Simulation summary

PbSnSTe (Cm, monoclinic) | WC | calculated minimum direct band gap 0.312 eV